| Compound | Case | Method | Rh-Cl distance in the transition state (breaking bond) [Å] | Magnitude of the transition state's imaginary frequency (rigid slab) [cm-1] | Net Bader charge on the adsorbate in the transition state [e] | Zero-point correction to the forward barrier [eV] |
|---|---|---|---|---|---|---|
| Cl loss from adsorbed RhCl(CO)2 to give Rh(CO)2* and Cl* on the Al/Rh termination of RhAl(110) in the presence of preadsorbed Rh (15.8 atoms nm⁻²) | 1.01 nm² surface supercell | rev-vdW-DF2 | 2.71 | 47 | -0.76 | -0.04 |